Calculated properties

| crystal | symmetry | case | method | remark | result |
|---|---|---|---|---|---|
| Co2ZrSi2 | #139 | uniaxial [001] strain of +1.5% | GGA-PBEsol | - | density of states N(E) averaged over approximately EF ± 0.2 eV 0.487 states/eV per atom; energy relative to the unstrained structure 2.362 meV/atom; stress along the uniaxial loading direction (positive for tension) 4.140 GPa |
| Co3Pd | #166 | ε_biax = -3% in the (0001) plane | GGA-PBEsol | - | density of states N(E) averaged over approximately EF ± 0.2 eV 1.051 states/eV per atom; mean magnitude of the group velocity on the Fermi surface 3.248 10⁵ m/s; spin polarization around the Fermi energy -68.66 %; largest local spin magnetic moment μ_spin 1.708 Bohr magnetons; average in-plane normal stress (+ tensile, − compressive) -17.31 GPa |
| ZrPtSi2 | #26 | under uniaxial strain of +2% in the [010] direction, other dimensions fixed | GGA-PBEsol | - | density of states N(E) averaged over approximately EF ± 0.2 eV 0.499 states/eV per atom; energy relative to the unstrained structure 6.008 meV/atom; stress along the uniaxial loading direction (positive for tension) 5.891 GPa |
| Co3Cu3Cd2N2 | #115 | +2.4% (001) biaxial strain, out-of-plane dimension fixed | r²SCAN | - | density of states N(E) averaged over approximately EF ± 0.2 eV 0.395 states/eV per atom; spin polarization around the Fermi energy -49.64 %; largest local spin magnetic moment μ_spin 1.286 Bohr magnetons |
| AgAlO2 | P4/mmm | on the lattice of AgGaO2 | optB86b-vdW | doubtful | density of states N(E) averaged over approximately EF ± 0.2 eV 0.166 states/eV per atom |
| Th2BiN2 | #139 | - | r²SCAN | - | density of states N(E) averaged over approximately EF ± 0.2 eV 0.160 states/eV per atom |
| ZrN | P63/mmc | -0.5% biaxial strain in the (11-20) plane | WC | - | density of states N(E) averaged over approximately EF ± 0.2 eV 0.270 states/eV per atom |
| SrCuSb | #194 | +3% (0001) biaxial strain, out-of-plane dimension fixed | GGA-PBEsol | - | density of states N(E) averaged over approximately EF ± 0.2 eV 0.042 states/eV per atom; energy relative to the unstrained structure 20.65 meV/atom |
| SnCdTe2 | #166 | +3.38% shear, axes [0001] and [11-20] | RPBE | - | density of states N(E) averaged over approximately EF ± 0.2 eV 0.234 states/eV per atom; mean magnitude of the group velocity on the Fermi surface 6.152 10⁵ m/s |
| ordered TiS1.5Te0.5 | #156 | - | GGA-PBE | - | density of states N(E) averaged over approximately EF ± 0.2 eV 0.623 states/eV per atom |
| Co3Fe | #221 | - | r²SCAN+rVV10 | - | density of states N(E) averaged over approximately EF ± 0.2 eV 0.586 states/eV per atom; mean magnitude of the group velocity on the Fermi surface 4.941 10⁵ m/s; spin polarization around the Fermi energy -58.43 %; largest local spin magnetic moment μ_spin 2.876 Bohr magnetons |
| monoclinic TiO | - | - | GFN1-xTB (tight binding) | doubtful: it relaxed to a cell whose proportions differ from the given one's by over 8% | density of states N(E) averaged over approximately EF ± 0.2 eV 1.282 states/eV per atom |
| NbMoRu6 | #123 | +3% (001) biaxial strain, out-of-plane dimension fixed | GGA-PBE | - | density of states N(E) averaged over approximately EF ± 0.2 eV 1.173 states/eV per atom; energy relative to the unstrained structure 44.81 meV/atom; average in-plane normal stress (+ tensile, − compressive) 15.94 GPa |
| MnFeNi6 | #123 | uniaxial [001] strain of +3.6% | GGA-PBE | - | density of states N(E) averaged over approximately EF ± 0.2 eV 0.743 states/eV per atom; spin polarization around the Fermi energy -43.76 %; largest local spin magnetic moment μ_spin 3.355 Bohr magnetons; energy relative to the unstrained structure 7.382 meV/atom; stress along the uniaxial loading direction (positive for tension) 5.974 GPa |
| CsCl-type RuAl | - | under an applied pressure of 12 GPa | SCAN | - | density of states N(E) averaged over approximately EF ± 0.2 eV 0.707 states/eV per atom; mean magnitude of the group velocity on the Fermi surface 6.155 10⁵ m/s |
| NbW | #65 | - | TPSS | - | density of states N(E) averaged over approximately EF ± 0.2 eV 0.668 states/eV per atom |